DFT results

Within r2SCAN+rVV10, the (110) CaSnTe₂ surface (P4/nmm) is found to have a surface energy of 0.38 J m⁻².

The (001) surface of Na7Ge3Se7 (P-1) was studied in r2SCAN+rVV10, where its surface energy equals 0.29 J m⁻².

Within GGA-PBEsol, the (100) surface of SrLa3Te4 (Pm-3m) is found to have a surface energy of 0.46 J m⁻².

The (10-10) surface of Zr3RhIr2In3 (P-62m) was studied in r²SCAN, where its surface energy equals 1.75 J m⁻².

The (110) surface of Ti2RuRh (Fm-3m) was studied in GGA-PBEsol, where its surface energy equals 2.19 J m⁻².

Within r²SCAN, the (100) GaNZr₃ surface (Pm3̄m) is found to have a surface energy of 1.37 J m⁻².

Within r²SCAN, the (001) CaDy₂N₆Ta₂W surface (Cmcm) (remark: may be polar) is found to have a surface energy of 3.94 J m⁻².

the (110) Ca₂Na₇Pd surface (P4/nmm) was studied in r²SCAN, where its surface energy equals 0.33 J m⁻².

the (102) HfOZr surface (P2₁/c) was studied in r²SCAN, where its surface energy equals 1.99 J m⁻².

Within r²SCAN, the (100) La₄Sn₃ surface (I4̄3d) is found to have a surface energy of 0.90 J m⁻².

Within r²SCAN, the (100) BiLa₈P₆S surface (Fm3̄m) is found to have a surface energy of 0.61 J m⁻².

Within r²SCAN, the (10-1) surface of MgZr4N6 (C2/m) is found to have a surface energy of 1.34 J m⁻².

Within r²SCAN, the (101̄1) GeO₁₂Pb₄Zr₃ surface (R3m) (remark: may be polar) is found to have a surface energy of 1.28 J m⁻².

Within r²SCAN, the (404̄1) Mg₄N₁₂P₆Te surface (R3m) (remark: may be polar) is found to have a surface energy of 1.82 J m⁻².

the (201) KTeTl surface (Pnma) was studied in r2SCAN+rVV10, where its surface energy equals 0.31 J m⁻².

the (101̄3) ordered Hf₀.₅Ti₀.₅N surface (P6₃/mmc) was studied in r²SCAN, where its surface energy equals 2.01 J m⁻².

Within r²SCAN, the (112̄0) ordered Cd₀.₂Zn₀.₈S surface (R3m) is found to have a surface energy of 0.47 J m⁻².

Within r²SCAN, the (061) NV₃ surface (Cmc2₁) is found to have a surface energy of 2.43 J m⁻².

the (210) CaInSe₂ surface (Fd3̄m) was studied in r2SCAN+rVV10, where its surface energy equals 0.39 J m⁻².

Within r²SCAN, the (110) surface of BaZnBr4 (Pnna) is found to have a surface energy of 0.22 J m⁻².

Within r²SCAN, the (101̄) niobium diarsenide surface (C2/m) is found to have a surface energy of 1.06 J m⁻².

Within r2SCAN+rVV10, the (112̄0) ordered Mg₀.₅Cd₀.₅S surface (R3m) is found to have a surface energy of 0.67 J m⁻².

Within r²SCAN, the (134̄1) IrLaOs₃Sb₁₂ surface (R3̄) is found to have a surface energy of 1.25 J m⁻².

The (201) surface of TiNb4V3O10 (C2/c) was studied in r2SCAN+U, where its surface energy equals 1.96 J m⁻².

the (110) ordered Sn₀.₂₅Ge₀.₇₅B₃ surface (Ima2) was studied in r²SCAN, where its surface energy equals 1.82 J m⁻².

the (0001) PtS₄Sn surface (R3̄m) was studied in r2SCAN+rVV10, where its surface energy equals 0.16 J m⁻².

The (100) surface of La4Bi2O3 (P42/nnm) was studied in r2SCAN+rVV10, where its surface energy equals 0.88 J m⁻².

Within r²SCAN, the (001) BSi₂ surface (I4₁/amd) is found to have a surface energy of 1.02 J m⁻².

Within r²SCAN, the (0001) CrN₃Re₄ surface (P6̄m2) (nonmagnetic calculation) is found to have a surface energy of 1.10 J m⁻².

the (312̄) alpha-carbon tetrafluoride surface was studied in r2SCAN+rVV10, where its surface energy equals 0.10 J m⁻².

Within r²SCAN, the (211) GaHg₂Mg₅ surface (I4/mcm) is found to have a surface energy of 0.72 J m⁻².

Within r²SCAN, the (100) GaSe₃Y₄ surface (I4/mmm) is found to have a surface energy of 0.67 J m⁻².